c-BN, B$_{\mathrm{i}}$ center, charge 0, spin 1/2, about C2v symmetry, nucleus: N with 3 B at 1.28 to 1.43 Å, with the most spin by HSE06 => net p spin on the atom (in its PAW sphere) 0.357 electrons
α-quartz SiO$_{2}$, C$_{\mathrm{O}}$ center, charge 0, spin 1, about C1 symmetry, nucleus: O with 2 Si at 1.61 to 1.62 Å, 2.78 Å from the atom with the most spin by HSE06 => net p spin on the atom (in its PAW sphere) 0.027 electrons
beta-Si$_{3}$N$_{4}$, C$_{\mathrm{N}}$-O$_{\mathrm{i}}$ associate, charge 0, spin 1/2, on the N site with 3 Si at a mean 1.74 Å, about Cs symmetry, nucleus: N with 3 Si at 1.73 to 1.75 Å, 3.38 Å from the atom with the most spin, mean of 2 alike by HSE06 => net p spin on the atom (in its PAW sphere) 0.011 electrons
GaN, Ge$_{\mathrm{Ga}}$-v$_{\mathrm{Ga}}$ associate, charge +1, spin 3/2, about C1 symmetry, nucleus: N with 3 Ga at 1.93 to 1.94 Å, with the most spin by HSE06 (remark: the ground state is unsure) => net p spin on the atom (in its PAW sphere) 0.548 electrons
α-Al$_{2}$O$_{3}$, Si$_{\mathrm{Al}}$-v$_{\mathrm{O}}$ associate, charge 0, spin 1/2, about C1 symmetry, nucleus: O with 1 Si at 1.81 Å and 3 Al at 1.88 to 1.98 Å, 1.81 Å from the atom with the most spin by HSE06 (remark: this charge is never the stable one) => net p spin on the atom (in its PAW sphere) 0.024 electrons
HfZrO$_{4}$ (Pc, #7), N$_{\mathrm{i}}$ center, polar orthorhombic phase, Hf and Zr in alternate (001) planes, charge 0, spin 1/2, about C1 symmetry, nucleus: O with 2 Hf at 2.06 to 2.16 Å and 1 Zr at 2.11 Å, 2.59 Å from the atom with the most spin by HSE06 => net p spin on the atom (in its PAW sphere) 0.023 electrons
ZnO, Cu$_{\mathrm{Zn}}$ center, charge 0, spin 1/2, about Cs symmetry, nucleus: O with 1 Cu at 1.89 Å and 3 Zn at 1.99 Å, 1.89 Å from the atom with the most spin by HSE06 (remark: its structure isn't quite that of the measured centre) => net p spin on the atom (in its PAW sphere) 0.082 electrons
InGaZnO$_{4}$ (P2/m, #10), v$_{\mathrm{Zn}}$-H$_{\mathrm{i}}$ associate, Ga and Zn ordered in rows, charge 0, spin 1/2, about C1 symmetry, nucleus: O with 1 Ga at 1.94 Å and 3 In at 2.21 to 2.23 Å, 2.67 Å from the atom with the most spin by HSE06 (remark: this charge is never the stable one) => net p spin on the atom (in its PAW sphere) 0.035 electrons